DFT results

r2SCAN predicts that yttrium orthoborate (YBO3) [Cmcm] (absolute temperature 600 K) has a cutoff frequency for 50% of the phonon heat transport in 100 nm grains of 91 cm⁻¹ and a cutoff frequency for 90% of the phonon heat transport in 100 nm grains of 345 cm⁻¹.
r2SCAN+U predicts that strontium chromium vanadium oxide (SrCrVO5) [C2/c] (absolute temperature 600 K) has a cutoff frequency for 50% of the phonon heat transport in 100 nm grains of 84 cm⁻¹ and a cutoff frequency for 90% of the phonon heat transport in 100 nm grains of 388 cm⁻¹.
r2SCAN+rVV10 gives BaSr2Te3 [P-3m1] (at 600 K) a cutoff frequency for 50% of the phonon heat transport in 100 nm grains of 58 cm⁻¹ and a cutoff frequency for 90% of the phonon heat transport in 100 nm grains of 90 cm⁻¹.
r2SCAN+rVV10 gives rubidium gold sulfide (RbAuS) [Cmcm] (absolute temperature 300 K) a cutoff frequency for 50% of the phonon heat transport in 100 nm grains of 33 cm⁻¹ and a cutoff frequency for 90% of the phonon heat transport in 100 nm grains of 74 cm⁻¹.
r2SCAN+U predicts that MnFeTi(PO4)3 [R3c] (absolute temperature 300 K) has a cutoff frequency for 50% of the phonon heat transport in 100 nm grains of 72 cm⁻¹ and a cutoff frequency for 90% of the phonon heat transport in 100 nm grains of 216 cm⁻¹.
r2SCAN predicts that copper iron indium sulfide (Cu2FeInS4) [I-42m] (absolute temperature 300 K) has a cutoff frequency for 50% of the phonon heat transport in 100 nm grains of 51 cm⁻¹ and a cutoff frequency for 90% of the phonon heat transport in 100 nm grains of 99 cm⁻¹.
r2SCAN predicts that Al3O3N [Pnma] (absolute temperature 600 K) has a cutoff frequency for 50% of the phonon heat transport in 100 nm grains of 171 cm⁻¹ and a cutoff frequency for 90% of the phonon heat transport in 100 nm grains of 413 cm⁻¹.
r2SCAN gives Zn2SnGeAs4 [I-4] (at 300 K) a cutoff frequency for 50% of the phonon heat transport in 100 nm grains of 62 cm⁻¹ and a cutoff frequency for 90% of the phonon heat transport in 100 nm grains of 134 cm⁻¹.
r2SCAN+U predicts that Ni2FeAsO6 [R3] (absolute temperature 600 K) has a cutoff frequency for 50% of the phonon heat transport in 100 nm grains of 108 cm⁻¹ and a cutoff frequency for 90% of the phonon heat transport in 100 nm grains of 224 cm⁻¹.
r2SCAN+U predicts that iron zirconium oxide (Fe2ZrO5) [Cmcm] (absolute temperature 300 K) has a cutoff frequency for 50% of the phonon heat transport in 100 nm grains of 93 cm⁻¹ and a cutoff frequency for 90% of the phonon heat transport in 100 nm grains of 309 cm⁻¹.
r2SCAN+U gives magnesium chromium fluoride (MgCrF4) [C2/c] (absolute temperature 300 K) a cutoff frequency for 50% of the phonon heat transport in 100 nm grains of 89 cm⁻¹ and a cutoff frequency for 90% of the phonon heat transport in 100 nm grains of 320 cm⁻¹.
r2SCAN gives KAlAs2O7 [P-1] (absolute temperature 300 K) a cutoff frequency for 50% of the phonon heat transport in 100 nm grains of 112 cm⁻¹ and a cutoff frequency for 90% of the phonon heat transport in 100 nm grains of 396 cm⁻¹.
r2SCAN+U predicts that InGeWO6 [P42nm] (at 300 K) has a cutoff frequency for 50% of the phonon heat transport in 100 nm grains of 98 cm⁻¹ and a cutoff frequency for 90% of the phonon heat transport in 100 nm grains of 235 cm⁻¹.
r2SCAN gives cotunnite-type SrH2 [Pnma] (at 300 K) a cutoff frequency for 50% of the phonon heat transport in 100 nm grains of 95 cm⁻¹ and a cutoff frequency for 90% of the phonon heat transport in 100 nm grains of 140 cm⁻¹.
r2SCAN+U predicts that rubidium chromium vanadium oxide (RbCrV2O7) [P2/c] (absolute temperature 600 K) has a cutoff frequency for 50% of the phonon heat transport in 100 nm grains of 85 cm⁻¹ and a cutoff frequency for 90% of the phonon heat transport in 100 nm grains of 399 cm⁻¹.
r2SCAN predicts that Ca5Ge3O11 [P-1] (absolute temperature 300 K) has a cutoff frequency for 50% of the phonon heat transport in 100 nm grains of 66 cm⁻¹ and a cutoff frequency for 90% of the phonon heat transport in 100 nm grains of 227 cm⁻¹.
r2SCAN+rVV10 predicts that Ba3GaS4Br [Pnma] (absolute temperature 300 K) has a cutoff frequency for 50% of the phonon heat transport in 100 nm grains of 35 cm⁻¹ and a cutoff frequency for 90% of the phonon heat transport in 100 nm grains of 109 cm⁻¹.
r2SCAN gives NaSi2N3 [Cmc21] (absolute temperature 600 K) a cutoff frequency for 50% of the phonon heat transport in 100 nm grains of 157 cm⁻¹ and a cutoff frequency for 90% of the phonon heat transport in 100 nm grains of 569 cm⁻¹.
r2SCAN+rVV10 gives ScSbSe3 [R3m] (absolute temperature 600 K) a cutoff frequency for 50% of the phonon heat transport in 100 nm grains of 47 cm⁻¹ and a cutoff frequency for 90% of the phonon heat transport in 100 nm grains of 104 cm⁻¹.
r2SCAN predicts that lanthanum indium sulfide (LaInS3) [Pnma] (absolute temperature 300 K) has a cutoff frequency for 50% of the phonon heat transport in 100 nm grains of 56 cm⁻¹ and a cutoff frequency for 90% of the phonon heat transport in 100 nm grains of 160 cm⁻¹.
r2SCAN+U gives SmCrTeO6 [P-31c] (absolute temperature 600 K) a cutoff frequency for 50% of the phonon heat transport in 100 nm grains of 83 cm⁻¹ and a cutoff frequency for 90% of the phonon heat transport in 100 nm grains of 331 cm⁻¹.
r2SCAN+U predicts that 12R-Ba4CeMn3O12 (absolute temperature 600 K) has a cutoff frequency for 50% of the phonon heat transport in 100 nm grains of 84 cm⁻¹ and a cutoff frequency for 90% of the phonon heat transport in 100 nm grains of 344 cm⁻¹.
r2SCAN gives luberoite (Pt5Se4) (absolute temperature 300 K) a cutoff frequency for 50% of the phonon heat transport in 100 nm grains of 60 cm⁻¹ and a cutoff frequency for 90% of the phonon heat transport in 100 nm grains of 119 cm⁻¹.
r2SCAN predicts that calcium gallium arsenide (CaGa2As2) [P63/mmc] (absolute temperature 600 K) has a cutoff frequency for 50% of the phonon heat transport in 100 nm grains of 76 cm⁻¹ and a cutoff frequency for 90% of the phonon heat transport in 100 nm grains of 158 cm⁻¹.